orthorhombic TiSiO₄ (Cmmm, no. 65)
functional: DFT (PBE)
B_0: 236 GPa

Mn3Fe4Co (C2/m)
functional: MEAM (force field)
B_0: 171 GPa

orthorhombic PbSi₃Ge₄ (Pmm2, no. 25)
functional: PET-OMAD-S (machine-learned potential)
B_0: 64 GPa

hexagonal MgCd₂S₃ (P6₃mc, no. 186)
functional: DFT (PBE)
B_0: 54 GPa